An O atom (bonded to 2 Ga and 1 Zn; 3.91 Å from the defect) at interstitial H (charge -1; as H on metal; nearest metals Ga at 1.6 Å, Ga at 2.2 Å, Ga at 3.0 Å, Zn at 3.1 Å and Zn at 3.3 Å) in amorphous oxide of Ga and Zn in the atomic ratio 1:1 was studied in r2SCAN (remark: not checked against measurements; a learned potential made the glass; usually not the lowest form at this charge; without the cell's charged background, about 0.2 eV higher per unit of positive charge; with the core hole its sign may differ), where its initial-state ΔBE(O 1s) vs. the O mean in the defect-free film equals -0.14 eV and its change in the atom's initial-state O 1s binding energy on introducing the defect equals -0.24 eV.
Within r2SCAN, an O atom (bonded to 1 Ga and 3 Zn; 2.32 Å from the defect) at interstitial H (charge -1; as a hydroxyl; nearest metals Zn at 2.2 Å, In at 2.5 Å, In at 2.6 Å, Ga at 2.7 Å and Zn at 2.7 Å) in amorphous In-Ga-Zn oxide (In:Ga:Zn = 2:2:1) (remark: not checked against measurements; a learned potential made the glass; metals trap two of the electrons, and in HSE06 such forms are almost never as stable as charge +1; includes a lasting rearrangement of the glass; without the cell's charged background, about 0.2 eV higher per unit of positive charge; with the core hole its sign may differ) is found to have an initial-state ΔBE(O 1s) vs. the O mean in the defect-free film of 0.60 eV and a change in the atom's initial-state O 1s binding energy on introducing the defect of 0.23 eV.
Within r2SCAN, an O atom (bonded to 2 In and 1 Zn; to 3 In and 1 Zn without the defect; 3.14 Å from the defect) at interstitial H (charge -1; as H on metal; nearest metals Zn at 1.6 Å, In at 2.1 Å, Zn at 2.5 Å, Ga at 2.5 Å and Zn at 3.2 Å) in amorphous mixed oxide of indium, gallium and zinc in the atomic proportions 2:1:2 (remark: not checked against measurements; a learned potential made the glass; usually not the lowest form at this charge; includes a lasting rearrangement of the glass; without the cell's charged background, about 0.2 eV higher per unit of positive charge; with the core hole its sign may differ) is found to have an initial-state ΔBE(O 1s) vs. the O mean in the defect-free film of -0.61 eV and a change in the atom's initial-state O 1s binding energy on introducing the defect of -0.27 eV.
Within r2SCAN, an O atom (neighbours Ga at 1.86 Å (which has 4 O), Zn at 2.02 Å (4 O), In at 2.19 Å (5 O), In at 2.26 Å (6 O); 2.57 Å from the defect) at an O vacancy (charge 0; the missing O was bonded to 2 In, 1 Ga and 1 Zn; nearest metals In at 2.1 Å, Zn at 2.2 Å, In at 2.3 Å, Ga at 2.4 Å and Zn at 3.3 Å) in InGaZnO4 in the amorphous phase (remark: not checked against measurements; a learned potential made the glass; with the core hole its sign may differ) is found to have an initial-state ΔBE(O 1s) vs. the O mean in the defect-free film of 1.04 eV and a change in the atom's initial-state O 1s binding energy on introducing the defect of 0.69 eV.
Within r2SCAN, an O atom (bonded to 2 In and 2 Ga; 2.41 Å from the defect) at an O vacancy holding one H (charge -1; as H on metal; the missing O was bonded to 2 In and 1 Ga; nearest metals Ga at 1.5 Å, In at 2.0 Å, In at 2.4 Å, Ga at 3.0 Å and Ga at 3.4 Å) in amorphous oxide of In and Ga in the atomic ratio 1:2 (remark: not checked against measurements; a learned potential made the glass; metals trap two of the electrons, and in HSE06 such forms are almost never as stable as charge +1; without the cell's charged background, about 0.2 eV higher per unit of positive charge; with the core hole its sign may differ) is found to have an initial-state ΔBE(O 1s) vs. the O mean in the defect-free film of -0.29 eV and a change in the atom's initial-state O 1s binding energy on introducing the defect of -0.16 eV.
An O atom (bonded to 3 Ga; to 2 Ga without the defect; 2.41 Å from the defect) at interstitial H (charge -1; as H on metal; nearest metals Ga at 1.6 Å, Ga at 2.0 Å, Ga at 2.7 Å, Ga at 2.8 Å and Ga at 3.2 Å) in Ga2O3 in the amorphous phase was studied in r2SCAN (remark: not checked against measurements; a learned potential made the glass; usually not the lowest form at this charge; without the cell's charged background, about 0.2 eV higher per unit of positive charge; with the core hole its sign may differ), where its initial-state ΔBE(O 1s) vs. the O mean in the defect-free film equals -0.75 eV and its change in the atom's initial-state O 1s binding energy on introducing the defect equals 0.33 eV.
An O atom (bonded to 2 In and 1 Ga; to 2 In, 1 Ga and 1 Zn without the defect; 4.00 Å from the defect) at an O vacancy holding one H (charge +1; as H on metal; the missing O was bonded to 3 In and 1 Zn; nearest metals In at 1.9 Å, In at 2.2 Å, In at 2.3 Å, Ga at 3.5 Å and Zn at 3.5 Å) in amorphous mixed oxide of indium, gallium and zinc in the atomic proportions 2:1:1 was studied in r2SCAN (remark: not checked against measurements; a learned potential made the glass; includes a lasting rearrangement of the glass; without the cell's charged background, about 0.2 eV higher per unit of positive charge; with the core hole its sign may differ), where its initial-state ΔBE(O 1s) vs. the O mean in the defect-free film equals 0.30 eV and its change in the atom's initial-state O 1s binding energy on introducing the defect equals -0.08 eV.
An O atom (bonded to 2 In and 3 Zn; 3.11 Å from the defect) at an O vacancy holding one H (charge +1; as H on metal; the missing O was bonded to 3 In and 1 Zn; nearest metals In at 2.0 Å, In at 2.3 Å, In at 2.5 Å, Zn at 2.6 Å and Zn at 2.6 Å) in amorphous oxide of In and Zn in the atomic ratio 1:1 was studied in r2SCAN (remark: not checked against measurements; a learned potential made the glass; without the cell's charged background, about 0.2 eV higher per unit of positive charge; with the core hole its sign may differ), where its initial-state ΔBE(O 1s) vs. the O mean in the defect-free film equals -0.06 eV and its change in the atom's initial-state O 1s binding energy on introducing the defect equals -0.10 eV.
Within r2SCAN, an O atom (bonded to 2 In, 1 Ga and 1 Zn; 2.60 Å from the defect) at an O vacancy (charge 0; the missing O was bonded to 3 In and 1 Ga; nearest metals In at 1.3 Å, Ga at 2.0 Å, In at 2.4 Å, In at 2.5 Å and Zn at 3.1 Å) in amorphous mixed oxide of indium, gallium and zinc in the atomic proportions 1:2:1 (remark: not checked against measurements; a learned potential made the glass; with the core hole its sign may differ) is found to have an initial-state ΔBE(O 1s) vs. the O mean in the defect-free film of 0.64 eV and a change in the atom's initial-state O 1s binding energy on introducing the defect of 0.06 eV.
An O atom (bonded to 3 In and 1 Zn; 2.55 Å from the defect) at interstitial H (charge +1; as a hydroxyl; nearest metals In at 2.5 Å, In at 2.7 Å, In at 2.7 Å, In at 2.9 Å and Ga at 2.9 Å) in amorphous In-Ga-Zn oxide (In:Ga:Zn = 3:2:1) was studied in r2SCAN (remark: not checked against measurements; a learned potential made the glass; without the cell's charged background, about 0.2 eV higher per unit of positive charge; with the core hole its sign may differ), where its initial-state ΔBE(O 1s) vs. the O mean in the defect-free film equals -0.08 eV and its change in the atom's initial-state O 1s binding energy on introducing the defect equals 0.01 eV.
Within r2SCAN, an O atom (bonded to 3 In and 1 Ga; 3.73 Å from the defect) at an O vacancy holding one H (charge +1; as H on metal; the missing O was bonded to 3 In and 1 Ga; nearest metals Ga at 2.0 Å, In at 2.3 Å, In at 2.4 Å, In at 2.5 Å and In at 2.9 Å) in amorphous mixed oxide of indium, gallium and zinc in the atomic proportions 3:1:1 (remark: not checked against measurements; a learned potential made the glass; without the cell's charged background, about 0.2 eV higher per unit of positive charge; with the core hole its sign may differ) is found to have an initial-state ΔBE(O 1s) vs. the O mean in the defect-free film of 0.62 eV and a change in the atom's initial-state O 1s binding energy on introducing the defect of 0.20 eV.
An O atom (bonded to 1 In, 1 Ga and 1 Zn; 2.67 Å from the defect) at an O vacancy (charge +2; the missing O was bonded to 2 In, 1 Ga and 1 Zn; nearest metals In at 2.0 Å, Zn at 2.3 Å, Ga at 2.3 Å, In at 2.7 Å and In at 3.4 Å) in amorphous mixed oxide of indium, gallium and zinc in the atomic proportions 4:2:3 was studied in r2SCAN (remark: not checked against measurements; a learned potential made the glass; the structure isn't a minimum in HSE06; without the cell's charged background, about 0.2 eV higher per unit of positive charge; with the core hole its sign may differ), where its initial-state ΔBE(O 1s) vs. the O mean in the defect-free film equals -0.04 eV and its change in the atom's initial-state O 1s binding energy on introducing the defect equals 0.05 eV.
Within r2SCAN, an O atom (bonded to 3 In and 1 Ga; to 4 In without the defect; 2.70 Å from the defect) at interstitial H (charge -1; as H on metal; nearest metals In at 1.9 Å, In at 1.9 Å, In at 2.8 Å, In at 3.0 Å and In at 3.3 Å) in amorphous oxide of In and Ga in the atomic ratio 2:1 (remark: not checked against measurements; a learned potential made the glass; usually not the lowest form at this charge; includes a lasting rearrangement of the glass; without the cell's charged background, about 0.2 eV higher per unit of positive charge; with the core hole its sign may differ) is found to have an initial-state ΔBE(O 1s) vs. the O mean in the defect-free film of -0.13 eV and a change in the atom's initial-state O 1s binding energy on introducing the defect of -0.85 eV.
An O atom (bonded to 3 In; 3.41 Å from the defect) at an O vacancy (charge 0; the missing O was bonded to 4 In; nearest metals In at 1.8 Å, In at 2.2 Å, In at 2.3 Å, In at 2.5 Å and In at 3.7 Å) in amorphous In-Ga-Zn oxide (In:Ga:Zn = 5:1:3) was studied in r2SCAN (remark: not checked against measurements; a learned potential made the glass; with the core hole its sign may differ), where its initial-state ΔBE(O 1s) vs. the O mean in the defect-free film equals -0.01 eV and its change in the atom's initial-state O 1s binding energy on introducing the defect equals 0.04 eV.
An O atom (bonded to 4 In; to 3 In without the defect; 3.55 Å from the defect) at an O vacancy holding one H (charge +1; as H on metal; the missing O was bonded to 3 In; nearest metals In at 2.1 Å, In at 2.3 Å, In at 2.4 Å, In at 2.9 Å and Zn at 3.2 Å) in amorphous In-Ga-Zn oxide (In:Ga:Zn = 10:1:1) was studied in r2SCAN (remark: not checked against measurements; a learned potential made the glass; without the cell's charged background, about 0.2 eV higher per unit of positive charge; with the core hole its sign may differ), where its initial-state ΔBE(O 1s) vs. the O mean in the defect-free film equals 0.01 eV and its change in the atom's initial-state O 1s binding energy on introducing the defect equals 0.13 eV.
An O atom (bonded to 5 In; to 4 In without the defect; 3.71 Å from the defect) at an O vacancy holding one H (charge +1; as H on metal; the missing O was bonded to 4 In; nearest metals In at 2.0 Å, In at 2.5 Å, In at 2.6 Å, In at 3.0 Å and In at 3.7 Å) in In2O3 in the amorphous phase was studied in r2SCAN (remark: not checked against measurements; a learned potential made the glass; without the cell's charged background, about 0.2 eV higher per unit of positive charge; with the core hole its sign may differ), where its initial-state ΔBE(O 1s) vs. the O mean in the defect-free film equals 0.01 eV and its change in the atom's initial-state O 1s binding energy on introducing the defect equals 0.03 eV.